At the RPBE + harmonic transition-state theory on rescaled rev-vdW-DF2 geometries and vibrations level, inward fluorine diffusion at IrSi(011) (Si-terminated) (axes b < a < c, 1.3 F atoms/nm², from its most stable site on the surface to that up to 2.15 Å deep) (remark: not checked against measurements; the saddle leads to a state with a displaced host atom) shows a log₁₀[k(200 °C)/s⁻¹] of -49.3, a log₁₀[k(300 °C)/s⁻¹] of -38.6 and a log₁₀[k(400 °C)/s⁻¹] of -31.0.

According to transition-state theory on r2SCAN+rVV10, the reaction Si-O + CH3OH → Si-OCH3 + H-O of one molecule with one Si-O bond in Si27C18O45H54 model of porous organosilicate glass (SiCOH) with two methyls for every three silicon atoms (for one representative 1.62 Å Si–O bond, attacked Si coordinated by 3 O and 1 C, leaving O by 2 Si, Si–O–Si angle 139°) (remark: not checked against measurements; the glass is a bond-switching model; may be several orders of magnitude too high; no tunnelling or back reaction) has a lg k at 25 °C (rate constant k in s⁻¹, reactant molecule already beside the bond) of -20.1 and a log10(r/s⁻¹) for the per-bond rate r at 25 °C and an equilibrium gas pressure of 1 bar of -21.2.

According to transition-state theory on r2SCAN+rVV10, the reaction Ti-O + CH3OH → Ti-OCH3 + H-O of one molecule with one Ti-O bond in a-TiO2 (for one representative 1.97 Å Ti–O bond, attacked Ti coordinated by 6 O, leaving O by 3 Ti, at 102° and 145° to the breaking bond) (remark: not checked against measurements; a learned potential made the glass; other bonds change too; may be several orders of magnitude too high; the search is unsure in glasses with a metal; includes the molecule's move from another atom, where it may react more easily; the attacked bond doesn't fully break; no tunnelling or back reaction) has a lg k at 25 °C (rate constant k in s⁻¹, reactant molecule already beside the bond) of -16.2.

According to r2SCAN+rVV10 + harmonic transition-state theory on rescaled rev-vdW-DF2 geometries and vibrations, near-surface diffusion of atomic F into the Mo(111) slab (F areal density 1.9 nm⁻², initial state: most stable surface site, final state: most stable subsurface site no deeper than 2.15 Å) (remark: not checked against measurements) has a log₁₀[k(200 °C)/s⁻¹] of -51.7, a log₁₀[k(300 °C)/s⁻¹] of -40.5 and a log₁₀[k(400 °C)/s⁻¹] of -32.6.

According to transition-state theory on r2SCAN+rVV10, the reaction B-N + HBr → B-Br + H-N of one molecule with one B-N bond in amorphous SiBCN with 8% H (modelled as Si28B24N54C8H10) (at one 1.43 Å bond picked as typical, with the attacked B bonded to 2 N and 1 C, and the leaving N to 2 B and 1 Si at angles of 107° and 120° to the bond) (remark: not checked against measurements; the glass is a bond-switching model; this glass's gap and easiest reactions may be those of defects; the highest of 2 saddles; the attacked bond doesn't fully break; no tunnelling or back reaction) has a lg k at 400 °C (rate constant k in s⁻¹, reactant molecule already beside the bond) of -10.6, a log10(r/s⁻¹) for the per-bond rate r at 400 °C and an equilibrium gas pressure of 1 bar of -12.3, a lg k at 900 °C (rate constant k in s⁻¹, reactant molecule already beside the bond) of -1.1 and a log10(r/s⁻¹) for the per-bond rate r at 900 °C and an equilibrium gas pressure of 1 bar of -5.0.

According to transition-state theory on r2SCAN+rVV10, the reaction In-O + H2S → In-SH + H-O of one molecule with one In-O bond in a-InGaZnO4 (one typical reaction site, bond length 2.12 Å, first shell of the attacked In: 5 O, of the leaving O: 4 In at 90°, 99° and 117° to the bond) (remark: not checked against measurements; a learned potential made the glass; other bonds change too; may be several orders of magnitude too high; the search is unsure in glasses with a metal; includes the molecule's move from another atom, where it may react more easily; the attacked bond doesn't fully break; no tunnelling or back reaction) has a lg k at 25 °C (rate constant k in s⁻¹, reactant molecule already beside the bond) of 5.3.

At the rev-vdW-DF2 + harmonic transition-state theory level, outward diffusion of H at the stepped Ru(10-15) surface (the most weakly bound atom of an adsorbed layer of 9.9 H atoms/nm² (10 per cell), with the others left on the surface, from its most stable site up to 2.15 Å deep to that on the surface, no tunneling) (remark: not checked against measurements) shows a log₁₀[k(200 °C)/s⁻¹] of 8.8, a log₁₀[k(300 °C)/s⁻¹] of 9.6 and a log₁₀[k(400 °C)/s⁻¹] of 10.1.